[r2SCAN+rVV10] perovskite-type SrZrO3 in which lanthanum replaces 1 of the strontium atoms and nitrogen replaces 1 of the oxygen atoms in 8 formula units, cell relaxed to zero stress, most favorable configuration found, in space group Pm (remark: not checked against measurements): normalised weight w_N at the valence band edge = 0.47, normalised weight w_O at the valence band edge = 0.38, normalised weight w_Zr at the valence band edge = 0.13, normalised weight w_Zr at the conduction band edge = 0.81, normalised weight w_O at the conduction band edge = 0.07, normalised weight w_Sr at the conduction band edge = 0.07
[PBEsol on r2SCAN+rVV10 geometries] T-phase (P42/nmc) Hf0.5Zr0.5O2 (101) film with 6 layers of metal ions and vacuum on both sides, indexed on a 3.6 × 3.6 × 5.2 Å cell, Hf and Zr in alternate planes, 1×2 cell, bare, doped with 2 Y for Hf and 1 O vacancy per 90 Å² cell, dopants in the outermost cation layer at the face with the lower vacuum level before doping (remark: the same calculation in r2SCAN+rVV10 missed its lab check; the doped film is only metastable): segregation energy of Y dopants from mid-film sites (negative if energetically favourable) = -0.738 eV per Y
[r2SCAN-D4//ωB97X-D3(BJ)] the gas-phase dissociative ionization e⁻ + Cu(acac)(PMe3) → Cu(PMe3) + acac⁺ (rearranged) + 2 e⁻, acac: acetylacetonato (remark: not checked against measurements): thermochemical onset at 0 K = 12.83 eV
[RPBE//rev-vdW-DF2] surface reaction CH3CH2OH* → CH3CHOH* + H* over Ru(0001) at a chd coverage of 1.9 per nm², 1.59 nm² cell, chd: 1,3-cyclohexadiene (remark: the clean surface's cell may differ in width): change in apparent activation energy relative to the clean surface, both measured from the gas phase = 0.39 eV
[G0W0@ωB97X-D3(BJ)//ωB97X-D3(BJ)] gaseous ZnClBr, name: bromochlorozinc (remark: not checked against measurements): BE of occupied level 2 (levels counted from the highest, degeneracies grouped) = 12.1 eV, BE of occupied level 3 (levels counted from the highest, degeneracies grouped) = 12.6 eV, BE of occupied level 4 (levels counted from the highest, degeneracies grouped) = 13.7 eV, BE of occupied level 5 (levels counted from the highest, degeneracies grouped) = 18.7 eV, BE of occupied level 6 (levels counted from the highest, degeneracies grouped) = 18.9 eV, BE of occupied level 7 (levels counted from the highest, degeneracies grouped) = 24.3 eV
[ωB97M-V/C-PCM//B3LYP-D4] F⁻ attack on an Al(NH2)2(NH3)-NHAl(NH2)2(NH3) cluster representing AlN with Al–N bond rupture in aqueous medium, 3 additional explicit water molecules, 1 M etchant, pathway in which the metal first binds the incoming group (remark: this method missed its lab check; includes the metal's uptake of water; the metal may hold too few waters; forms with a further bridge, which can be much lower, were left out): relative Gibbs energy of the post-reaction complex (25 °C, separated reactants as zero) = -104.6 kJ/mol
[HSE06] alpha-Al2O3 in R-3c, calcium at the aluminum position neighboring yttrium at the aluminum position, charge 0, spin 1/2, about C1 symmetry, nucleus: Al with 6 O at 1.85 to 1.98 Å, 1.87 Å from the atom with the most spin: ²⁷Al quadrupolar coupling constant = -1.98 MHz, EFG asymmetry parameter η = 0.87, site spin magnetisation (Voronoi-cell integration) = -0.006 electrons, s-orbital spin population in the atom's PAW sphere = -0.002 electrons, spin-up minus spin-down p occupation in the atom's PAW sphere = -0.004 electrons, d contribution to the site's PAW-sphere spin magnetisation = -0.001 electrons
[PW6B95-D3(BJ)//ωB97X-D3(BJ)] gas-phase ligand exchange Ir(acac)(cod) + AlI3 → Ir(cod)I + Al(acac)I2, acac: acetylacetonate, cod: 1,5-cyclooctadiene (remark: not checked against measurements): singlet TS enthalpy at 298 K with respect to the isolated reactants (step 1 of 2) = -79.4 kJ/mol